Simulation summary

Crystal  Symmetry  System  Theory  Remark  Result  measured
Cd3HgTe4  P-4m2  Se substituting for Te (next to 2 Cd and 2 Hg), 12.5% Se  GW (G0W0 from PBEsol)  doubtful: differences from other cells or methods may come from unequal k-meshes, smearings or other settings  calculated largest energy gap near the Fermi level 0.696 eV; calculated HOMO-LUMO gap 0.696 eV  Cd0.75Hg0.25Te (alloy, F-43m): optical gap = 1.15 eV (film, electrodeposited as x = 0.72, annealed at 300 C with Hg loss, optical absorption)
MgCo4Ge6(001) surface  No. 121  8.6 Å thick film  DFT-PBEsol  -  work function Φ 4.94 eV  -